Calculated properties

Task: estimate the PBE result for Mg3ZnO4 (Pm-3m) (+2.4% shear strain between [001] and [110]).
Answer: lowest ω_opt(Γ) (< 0 if imaginary) 176.5 cm-1 and orientationally averaged electronic relative permittivity ε_r,∞ 3.728

Q: What does MACE-MPA-0 (machine-learned potential) give for AgNi2Sn (Pmm2)?
A: The lowest ω_opt(Γ) (< 0 if imaginary) is 68.79 cm-1.

Task: estimate the SevenNet-0 (machine-learned potential) result for PbGeS4 (Cmmm) (remark: doubtful: it relaxed to a cell whose proportions differ from the given one's by over 8%).
Answer: lowest ω_opt(Γ) (< 0 if imaginary) -49.57 cm-1

Task: estimate the PET-OMAD-S (machine-learned potential) result for antifluorite magnesium stannide (Fm-3m) (shear strain of +1.5% between the [001] and [110] directions).
Answer: lowest ω_opt(Γ) (< 0 if imaginary) 182.8 cm-1

Task: estimate the PBE+D3(BJ) result for tetragonal BiOCl (P4/nmm) (+3% uniaxial strain along [110]).
Answer: lowest ω_opt(Γ) (< 0 if imaginary) 64.10 cm-1

Task: estimate the CHGNet 0.3.0 (machine-learned potential) result for TaW (Cmmm).
Answer: lowest ω_opt(Γ) (< 0 if imaginary) 35.07 cm-1

Q: What does PBEsol give for GaAlNP (P3m1) ((0001) biaxial strain, ε_∥ = +2%, ε_⊥ = 0)?
A: The lowest ω_opt(Γ) (< 0 if imaginary) is 118.3 cm-1.

Q: What does LDA give for Sr3Ga (Fm-3m)?
A: The lowest ω_opt(Γ) (< 0 if imaginary) is 53.73 cm-1.

Q: What does PBEsol give for copper silver selenide (Cmcm)?
A: The lowest ω_opt(Γ) (< 0 if imaginary) is 24.35 cm-1.

Task: estimate the optB88-vdW result for OsSi (Pm-3m) (+1.5% shear strain between [110] and [001]).
Answer: lowest ω_opt(Γ) (< 0 if imaginary) 200.4 cm-1

Q: What does PET-OMat-S (machine-learned potential) give for rock-salt SiC (Fm-3m) (+2% biaxial strain in the (001) plane)?
A: The lowest ω_opt(Γ) (< 0 if imaginary) is 285.8 cm-1.

Q: What does RPBE give for zinc-blende indium(III) phosphide (F-43m) (under biaxial strain of +3% in the (001) plane)?
A: The lowest ω_opt(Γ) (< 0 if imaginary) is 260.7 cm-1.

Task: estimate the PBE result for CsNbO3 (P4mm).
Answer: lowest ω_opt(Γ) (< 0 if imaginary) 79.95 cm-1

Task: estimate the PBE result for cubic CsO4Cl (F-43m) (+0.8% biaxial strain in the (001) plane) (remark: doubtful: the result may owe much to the strain of another method's geometry).
Answer: lowest ω_opt(Γ) (< 0 if imaginary) -54.59 cm-1

Q: What does PET-MAD-S 1.6+D3(BJ) (machine-learned potential) give for BiAsSe2Te (R3m)?
A: The lowest ω_opt(Γ) (< 0 if imaginary) is 43.75 cm-1.

Q: What does PET-MAD-S 1.6 (machine-learned potential) give for Ta3NbC4 (Cmmm)?
A: The lowest ω_opt(Γ) (< 0 if imaginary) is -28.48 cm-1.

Q: What does PBEsol give for niobium phosphide (P-6m2) (under biaxial strain of +1.5% in the (0001) plane)?
A: The lowest ω_opt(Γ) (< 0 if imaginary) is 339.1 cm-1.

Q: What does PET-MAD-S 1.6 (machine-learned potential) give for Ta3VO10 (Pm) (+0.75% biaxial strain in the (100) plane)?
A: The lowest ω_opt(Γ) (< 0 if imaginary) is -178.0 cm-1.

Task: estimate the LDA result for Ga3AlP3Sb (Pmm2).
Answer: lowest ω_opt(Γ) (< 0 if imaginary) 60.58 cm-1

Q: What does PBEsol give for ZrGeSi4N8 (F-43m)?
A: The lowest ω_opt(Γ) (< 0 if imaginary) is 216.7 cm-1, the orientationally averaged electronic relative permittivity ε_r,∞ is 6.647, the isotropically averaged refractive index n(λ → ∞) is 2.578 and the signed birefringence (n_ε − n_ω) is 0.000.

Q: What does MACE-MPA-0 (machine-learned potential) give for MnFe2Pt3Ni6 (Pmm2)?
A: The lowest ω_opt(Γ) (< 0 if imaginary) is 78.81 cm-1.

Task: estimate the EAM (force field) result for Fe2CoPt (Pmmm).
Answer: lowest ω_opt(Γ) (< 0 if imaginary) 86.35 cm-1

Task: estimate the PBE result for TiPtSi (Pnma).
Answer: lowest ω_opt(Γ) (< 0 if imaginary) 73.48 cm-1

Q: What does PET-OMat-S+D3(BJ) (machine-learned potential) give for In4Al2As5Sb (P1)?
A: The lowest ω_opt(Γ) (< 0 if imaginary) is 21.21 cm-1.

Task: estimate the MACE-MPA-0 (machine-learned potential) result for InAlPSb (P3m1) (lattice fixed to that of GaAlPSb).
Answer: lowest ω_opt(Γ) (< 0 if imaginary) 53.83 cm-1

Task: estimate the PET-OMat-S (machine-learned potential) result for ZrSn3S8 (R-3m) (uniaxial strain ∥ [0001]: +1.6%, transverse dimensions constant).
Answer: lowest ω_opt(Γ) (< 0 if imaginary) 28.87 cm-1

Task: estimate the PBEsol result for Ga6S7 (P21/m).
Answer: lowest ω_opt(Γ) (< 0 if imaginary) -70.51 cm-1

Q: What does PBE give for NbWSe4 (Cmmm)?
A: The lowest ω_opt(Γ) (< 0 if imaginary) is -25.37 cm-1.

Q: What does PET-OMat-S (machine-learned potential) give for PtAl2 (I4/mmm) (-2% biaxial strain in the (001) plane)?
A: The lowest ω_opt(Γ) (< 0 if imaginary) is 166.1 cm-1.

Task: estimate the CHGNet 0.3.0 (machine-learned potential) result for tetrataenite (NiFe) (under biaxial strain of -0.5% in the (001) plane).
Answer: lowest ω_opt(Γ) (< 0 if imaginary) 131.2 cm-1

Q: What does PBE give for CdPbAs2 (P-4m2) (at p = 2 GPa)?
A: The lowest ω_opt(Γ) (< 0 if imaginary) is 28.77 cm-1.

Q: What does PET-OMat-S (machine-learned potential) give for Ru2RhNi (P3m1)?
A: The lowest ω_opt(Γ) (< 0 if imaginary) is 114.7 cm-1.